First-principles data

Q: What does rev-vdW-DF2 give for CuAl2AsSe2 in I-4m2?
A: The conduction-band effective mass is 0.14 mₑ.

Q: What does LDA give for calcium lead bromide (Ca2PbBr6) in C2/m?
A: The conduction-band effective mass is 0.71 mₑ.

Task: estimate the PBEsol result for FrLi2AgS2 in C2/m.
Answer: conduction-band effective mass 0.44 mₑ

Q: What does LDA give for Pb2SnSTe2 in P3m1?
A: The conduction-band effective mass is 0.14 mₑ.

Task: estimate the LDA result for Be2HgZn3S6 in C2.
Answer: conduction-band effective mass 0.21 mₑ

Task: estimate the PBEsol result for molybdenum tungsten osmium telluride (Mo3WOs2Te8) in P1 (remark: doubtful: the gap is so narrow that the bands may be inverted).
Answer: conduction-band effective mass 0.65 mₑ

Task: estimate the HSE12s result for a two-dimensional crystal of hafnium titanium tin sulfide (Hf2Ti2SnS10) in C2/m (thickness 1 layer).
Answer: conduction-band effective mass 0.45 mₑ

Task: estimate the PBEsol result for InGa5PAs5 in P1.
Answer: conduction-band effective mass 0.03 mₑ

Task: estimate the LDA result for SrCaMg4As2P2 in Cmmm.
Answer: conduction-band effective mass 0.28 mₑ

Task: estimate the PBEsol result for Mg4Ga2BiSbN8 in Pm (remark: doubtful: the gap is so narrow that the bands may be inverted).
Answer: conduction-band effective mass 0.09 mₑ

Task: estimate the LDA result for Ta3NbN4O4 in Cm (remark: doubtful).
Answer: conduction-band effective mass 0.85 mₑ

Q: What does r2SCAN+D4 give for magnesium copper indium sulfide (Mg2CuInS4) in I-42m?
A: The conduction-band effective mass is 0.23 mₑ.